| Formula | System | Method | Remark | net GPC (Ru, 100 °C) [atoms/nm²] | net GPC (Si, 100 °C) [atoms/nm²] |
|---|---|---|---|---|---|
| thermal ALD of RuSi on Ru/Si-terminated CsCl-type RuSi(110) from Ru(acac)3, then SiH3Cl | doses: 10 Pa for 2 s then 100 Pa for 10 s, with 5 s purges, acac: acetylacetonate | a mean-field microkinetic model on r²SCAN+rVV10//rev-vdW-DF2 (worse than guessing on published processes) | this model missed its lab check; the model has no sink for the precursor's carbon, so any that stays limits growth; saturation is unsure, as dense layers rebuild the surface; no growth of RuSi, with solid SiO2 favoured; that may be false, as this functional puts deposition too far uphill | 0.00 | 0.00 |